DFT results

According to LDA, HfZrCSi in P4/mmm has a density of states within about 0.2 eV of the Fermi level of 0.183 states/eV per atom and a mean Fermi velocity of 4.268 10⁵ m/s.